DFT results

Within r2SCAN meta-GGA, a neutral Ge_Sn center (site 1 of 5) in C1 Ge8 Sn5 (space group Cm, #8) (42-atom cell, from the pure elements) is found to have a formation energy of 0.90 eV.
A neutral Ag_Mg center in Ag1 K1 Mg1 Se2 (space group Cmme, #67) (30-atom cell, from the pure elements) was studied in rSCAN (remark: doubtful: it includes the strain energy of another functional's geometry), where its formation energy equals 3.17 eV.
A neutral Co_Fe center (next to 1 Co and 11 Ni) in Co1 Fe3 Ni8 (space group Cmmm, #65) (24-atom cell, from the pure elements) was studied in GGA-PBEsol, where its formation energy equals 0.47 eV.
A neutral V_Sr center in Ga3 In4 Sr1 (space group P4/mmm, #123) (32-atom cell, from the pure elements) was studied in GGA-PBEsol, where its formation energy equals 2.25 eV.
Within optB88-vdW, a neutral V_Ga center (5-fold site) in Ca1 Ga3 Ir1 (space group I4mm, #107) (25-atom cell, from the pure elements) (remark: doubtful: it includes the strain energy of another functional's geometry) is found to have a formation energy of 1.18 eV.
Within r2SCAN meta-GGA, a neutral V_Ta center in Ba4 Li1 O12 Ta3 (space group Im-3m, #229) (40-atom cell, from the pure elements) is found to have a formation energy of 17.25 eV.
A neutral V_Hf center (site 1 of 4) in C2 Hf4 N5 Zr3 (space group P1, #1) (42-atom cell, from the pure elements) was studied in HSE06 hybrid DFT (remark: doubtful: it includes the strain energy of another functional's geometry), where its formation energy equals 2.24 eV.
A neutral V_Hf center (14-fold site) in Hf6 Mn1 Zr2 (space group P-62m, #189) (27-atom cell, from the pure elements) was studied in TM (remark: doubtful: it includes the strain energy of another functional's geometry), where its formation energy equals 3.05 eV.
A neutral Sn_i center in Ga1 Mg4 Sn3 (space group P4/mmm, #123) (32-atom cell, from the pure elements) was studied in r2SCAN+SOC (remark: doubtful: it includes the strain energy of another functional's geometry), where its formation energy equals 0.83 eV.
A neutral Mn_Ag center in Ag1 Al2 Mn1 (space group P4/mmm, #123) (32-atom cell, from the pure elements) was studied in r2SCAN+rVV10, where its formation energy equals -0.09 eV.
A neutral S_Ti center in Cu3 S4 Ti1 (space group I-42m, #121) (32-atom cell, from the pure elements) was studied in GGA-PBEsol, where its formation energy equals 4.49 eV.
A neutral V_Zr center in As1 Hf1 P1 Zr1 (space group R3m, #160) (28-atom cell, from the pure elements) was studied in MS0 (remark: doubtful: it includes the strain energy of another functional's geometry), where its formation energy equals 3.94 eV.
Within r2SCAN+rVV10, a neutral V_Pt center in Mo1 Pt2 (space group Cmcm, #63) (36-atom cell, Pt-rich) is found to have a formation energy of 2.40 eV.
A neutral Zn vacancy in SrAu2ZnSn (space group I-4m2) (25-atom cell, from the pure elements) was studied in HSE06 hybrid DFT (remark: doubtful: it includes the strain energy of another functional's geometry), where its formation energy equals 0.71 eV.
A neutral Al_Sc center (site 1 of 3) in Al1 N2 Sc1 (space group P4mm, #99) (48-atom cell, from the pure elements) was studied in BLYP (remark: doubtful: it includes the strain energy of another functional's geometry), where its formation energy equals 0.69 eV.
Within TM, a neutral V_Co center in Co4 Pt1 Ti1 (space group F-43m, #216) (24-atom cell, from the pure elements) (remark: doubtful: it includes the strain energy of another functional's geometry) is found to have a formation energy of 1.33 eV.